Calculated properties

We ran r²SCAN on CrP (P-6m2) (remark: doubtful: it includes the strain energy of another functional's geometry) and found that its relative energy vs. the Pnma polymorph is 36.98 meV atom⁻¹.

We ran GGA-PBE on Ca2SiO4 (P-3m1) (remark: doubtful: it includes the strain energy of another functional's geometry) and found that its relative energy vs. the Pnma polymorph is 132.4 meV atom⁻¹.

When cubic GeS (Fm-3m) is calculated with LDA (remark: doubtful: it includes the strain energy of another functional's geometry), the relative energy vs. the Pnma polymorph is 21.98 meV atom⁻¹.

When Mg₂O₄Si (Pbam) is calculated with r²SCAN, the relative energy vs. the Pnma polymorph is 166.2 meV atom⁻¹.